First-principles data

* monoclinic zirconium(IV) oxide, Cd_Zr, charge -1, spin 1/2, about C1 symmetry, nucleus: Zr with 7 O at 2.06 to 2.29 Å, 2.15 Å from the atom with the most spin: HSE (remark: this charge is never the stable one; the isotropic part is numerically unsure by about 3 MHz; the isotropic part lacks core polarization) ⁹¹Zr isotropic hyperfine coupling constant 10.4 MHz